{"formula": "β-Si₃N₄(0001) with 6.0 NH₂/nm² and 6.0 NH/nm²", "case": "band of the rock of NH2 bonded to Si (2 modes per cell) at the reacting site after the step N-H* + Si(nPr)Cl3 → N-Si(nPr)Cl2* + HCl, supercell cross-section 1.5 nm²", "xc": "rev-vdW-DF2", "remark": "not checked against measurements; the product may have lower forms", "IR intensity per cell from the dynamic dipole normal to the surface [km/mol]": 11}
{"formula": "hydroxyl-terminated α-Al₂O₃(0001) (15.3 μ-OH/nm²)", "case": "band of the Mo-F stretch of F bonded to Mo (one mode per cell) at the reacting site after the step O-H* + (O)2MoF4* → (O)3MoF3* + HF (earlier: MoF6 binds at O-H and loses F as HF, then the grafted group loses F as HF to another O-H), supercell cross-section 1.4 nm²", "xc": "PBEsol", "remark": "not checked against measurements; the product may have lower forms; less sure, as it couples to atoms that were held; rough, from few k-points", "in-plane IR intensity per cell (x + y) [km/mol]": 210}
{"formula": "bare (111)-oriented Cu", "case": "band of the symmetric C-H stretch of CH3 bonded to C (one mode per cell) at the reacting site after the step EtSH → SEt* + H* (EtSH dissociates at a bond to H), supercell cross-section 0.9 nm²", "xc": "PBEsol", "remark": "not checked against measurements; the product may have lower forms", "IR intensity per cell from the dynamic dipole normal to the surface [km/mol]": 0.3}
{"formula": "hydroxylated (101) face of α-cristobalite SiO₂ with 4.9 OH nm⁻² present as single silanols", "case": "band of the antisymmetric Si-O stretch of O bonded to two Si (one mode per cell) at the reacting site before the step O-SiMe3* + Al2Me6 → O-Al2Me5* + SiMe4 (earlier: SiMe3(NMe2) binds at O-H and loses NMe2 as HNMe2), supercell cross-section 1.6 nm²", "xc": "rev-vdW-DF2", "remark": "not checked against measurements", "IR intensity per cell from the dynamic dipole normal to the surface [km/mol]": 350}
{"formula": "Si₀.₅Ge₀.₅(100) with OH on the Si atom and H on the Ge atom of every dimer, alternating sides along the row", "case": "band of the torsion of CH3 bonded to N (mixed with the skeletal bend at Hf bonded to three N and O; 2 modes per cell) at the reacting site after the step O-H* + Hf(NMe2)4 → O-Hf(NMe2)3* + HNMe2, supercell cross-section 1.2 nm²", "xc": "PBEsol", "remark": "not checked against measurements; one random arrangement of the alloy; the product may have lower forms", "IR intensity per cell from the dynamic dipole normal to the surface [km/mol]": 0.8}
{"formula": "Si(110) surface with all other sites capped by H", "case": "band of the Si-H stretch of SiH bonded to three Si (2 modes per cell) beside the reacting site before the step AsH3(g) → AsH2* + H* (at two bonded surface atoms (bare Ge and bare Ge)), supercell cross-section 1.3 nm²", "xc": "rev-vdW-DF2", "remark": "not checked against measurements", "IR intensity per cell from the dynamic dipole normal to the surface [km/mol]": 25}
{"formula": "hydroxylated m-HfO₂(-111) surface (OH coverage: 2.3 nm⁻² terminal, 2.3 nm⁻² bridging)", "case": "band of the Hf-F stretch of F bonded to Hf and W (mixed with the antisymmetric W-F stretch of F bonded to Hf and W; skeletal bend at W bonded to five F and two O; the lower in wavenumber of 2 such; one mode per cell) at the reacting site after the step O-H* + WF6 → O-WF5* + HF, supercell cross-section 1.3 nm²", "xc": "rev-vdW-DF2", "remark": "not checked against measurements; other bonds also changed, which the equation doesn't show; the product may have lower forms", "IR intensity per cell from the dynamic dipole normal to the surface [km/mol]": 0.4}
{"formula": "InGaZnO₄ (amorphous, surface OH: 6.9 nm⁻²)", "case": "band of the symmetric Sn-C stretch of CH3 bonded to Sn (one mode per cell) at the reacting site after the step O-SnMe3* + H2O → O-SnMe2(OH)* + CH4 (earlier: SnMe4 binds at O-H and loses Me as CH4), supercell cross-section 1.2 nm²", "xc": "PBEsol", "remark": "not checked against measurements; one small patch, and a learned potential made the glass; another conformer than in r2SCAN+rVV10; the product may have lower forms; rough, from few k-points", "in-plane IR intensity per cell (x + y) [km/mol]": 2.0}
{"formula": "bare (111)-oriented Ir", "case": "band of the Ir-H stretch of IrH bonded to 9 Ir (one mode per cell) at the reacting site before the step Cl* + H* → HCl (earlier: HCl dissociates at a bond to H), supercell cross-section 1.0 nm²", "xc": "r²SCAN+rVV10", "remark": "not checked against measurements", "IR intensity per cell from the dynamic dipole normal to the surface [km/mol]": 0.9}
{"formula": "uncovered GaN(10-10)", "case": "band of the antisymmetric N-C stretch of CH3 bonded to N (mixed with the rock of CH3 bonded to N; the higher in wavenumber of 2 such; 2 modes per cell) at the reacting site after the step Hf(NMe2)4 → Hf(NMe2)3* + NMe2*, supercell cross-section 1.0 nm²", "xc": "rev-vdW-DF2", "remark": "not checked against measurements; the product may have lower forms", "IR intensity per cell from the dynamic dipole normal to the surface [km/mol]": 0.5}
{"formula": "Ge(100)-p(2×2) (clean, buckled dimers)", "case": "band of the Ge-O stretch of O bonded to Ge and Mo (one mode per cell) at the reacting site after the step MoO2Cl* → MoO2* + Cl* (earlier: MoO2Cl2 dissociates at its bond to Cl), supercell cross-section 1.3 nm²", "xc": "PBEsol", "remark": "not checked against measurements; the product may have lower forms; rough, from few k-points", "in-plane IR intensity per cell (x + y) [km/mol]": 500}
{"formula": "bare β-Ga2O3(010)", "case": "band of the rock of CH3 bonded to N (the 3rd highest in wavenumber of 3 such; 2 modes per cell) at the reacting site after the step SiMe3(NMe2) → SiMe3* + NMe2*, 1.4 nm² cell", "xc": "PBEsol", "remark": "not checked against measurements; the product may have lower forms", "IR intensity per cell from the dynamic dipole normal to the surface [km/mol]": 0.1}
{"formula": "AlN(10-10), with one NH2 on each top Al and one H on each top N", "case": "band of the scissor of NH2 bonded to Hf (2 modes per cell) at the reacting site after the step N-H* + N-Hf(NH2)3* → (N)2Hf(NH2)2* + NH3 (earlier: HfCl4 binds at N-H and loses Cl as HCl, then NH3 replaces the grafted group's Cl with NH2, releasing HCl (three times)), 0.9 nm² cell", "xc": "PBEsol", "remark": "not checked against measurements; the product may have lower forms; rough, from few k-points", "in-plane IR intensity per cell (x + y) [km/mol]": 22}
{"formula": "bare GaAs(110)", "case": "band of the torsion of CH3 bonded to N (one mode per cell) at the reacting site after the step SiMe3(NMe2) → SiMe3* + NMe2*, 1.4 nm² cell", "xc": "PBEsol", "remark": "not checked against measurements; the product may have lower forms", "IR intensity per cell from the dynamic dipole normal to the surface [km/mol]": 0.5}
{"formula": "bare Al(111)", "case": "band of the symmetric N-C stretch of CH3 bonded to N (one mode per cell) at the reacting site before the step SiMe3* → SiMe2* + Me* (earlier: SiMe3(NMe2) dissociates at its bond to NMe2), 1.1 nm² cell", "xc": "rev-vdW-DF2", "remark": "not checked against measurements", "IR intensity per cell from the dynamic dipole normal to the surface [km/mol]": 18}
{"formula": "bare (110)-oriented W", "case": "band of the twist of CH2 bonded to C and Ru (mixed with the rock of CH2 bonded to C and Ru; 2 modes per cell) at the reacting site after the step Ru(dmbd)(CO)3 → Ru(dmbd)(CO)2* + CO* (dmbd = 2,3-dimethylbutadiene), supercell cross-section 1.1 nm²", "xc": "rev-vdW-DF2", "remark": "not checked against measurements; the product may have lower forms", "IR intensity per cell from the dynamic dipole normal to the surface [km/mol]": 2.4}